With vdW-DF3-opt2, we obtain for Mo₂VTi₂ (R3̄m) (remark: doubtful: it includes the strain energy of another functional's geometry) a formation energy of -0.08 eV/atom.
Calculations on B₄P₃As (P3m1) (+3.6% [112̄0]/[11̄00] shear strain) with HSE06 hybrid DFT yield a calculated smallest direct gap of 2.874 eV.